Calculated properties

1. Hf$_{2}$Ge in #140, -2% biaxial strain in the (001) plane: DFT (r2SCAN) mean atomic volume 18.6 Å³/atom
2. InSrClBr$_{2}$ in #11, +2.4% biaxial strain in the (001) plane: r2SCAN-L computed band gap E$_{g}$ 3.20 eV
3. Zn$_{2}$SeS in #115, 1 + 1 superlattice: DFT (PBEsol) (remark: doubtful: two programs disagree under PBEsol) c-axis lattice thermal conductivity at room temperature 17.02 W/m-K
4. Be5MgS4Te2 in P3m1: hybrid DFT (HSE06) computed band gap E$_{g}$ 2.28 eV
5. Al$_{2}$W$_{2}$NbTi$_{3}$ in #107: RPA@r2SCAN enthalpy of mixing ΔH$_{mix}$ from the P4/mmm end members Ti$_{2}$WAl and Nb$_{2}$WAl -16.57 meV/atom
6. AgRuSr$_{2}$Si$_{2}$ in #115: WC computed band gap E$_{g}$ 0.00 eV
7. SrCa2O3 in Immm: RPA@r2SCAN E$_{form}$ -2.93 eV atom⁻¹
8. ZnCdTe$_{2}$ in #31: DFT (r2SCAN) (remark: without LO-TO splitting) highest optical phonon frequency at Γ 173 cm^-1
9. TiTe3 in P21/m, at 2 GPa: r2SCAN+D3(BJ) unit-cell parameter a 5.809 Å, cell length b 3.685 Å, cell parameter along the c axis 9.739 Å, theoretical density 6.935 g/cm3, mean nearest-neighbour distance 2.801 Å, shortest Ti nearest-neighbour distance 2.796 Å
10. CsCl-type MgO: rigid-ion Morse (force field) total energy with respect to the NaCl-type structure 513.4 meV/atom
11. TiCl$_{2}$ in #160: HLE17 computed smallest valence-to-conduction band gap at the same k-point 0.939 eV
12. GaPdZrLi in #216: DFT (r2SCAN) average electron effective mass 1.14 m0
13. AlPt$_{4}$Cd$_{3}$ in #139: hybrid DFT (HSE06) minimum optical phonon frequency ω$_{min}$ at the Γ point (imaginary modes negative) 65.64 cm^-1
14. Ga3Al4As7 in R3m: hybrid DFT (HSE06) computed band gap E$_{g}$ 1.88 eV
15. PtCuF$_{6}$ in #148, -1% uniaxial strain along [0001]: DFT (PBEsol) (remark: without LO-TO splitting) highest optical phonon frequency at Γ 559 cm^-1
16. Ag$_{3}$NaBr$_{3}$I in #123: PBE0 G$_{H}$ 10.39 GPa, modulus of elasticity (Hill average) 28.12 GPa, maximum zone-centre phonon frequency ω$_{max}$ of the modelled cell 180.6 cm^-1, Poisson's ratio ν$_{H}$ in the Hill approximation 0.353, longitudinal acoustic velocity (polycrystalline average) 2.862 km/s, transverse wave speed c$_{T}$ in a polycrystalline solid 1.363 km/s